DFT results

crystal; space group; system; functional; result
Au₂Ag₃In₃; Pmm2; -4.5% axial strain in the [100] direction; GGA-PBEsol; "longest center-to-vertex distance in the In coordination polyhedron 3.168 angstrom; mean strain normal to the load axis 2.142 %"
EuCoTl; Pnma; -; PBE+U; magnetic moment 2.1 μ_B/atom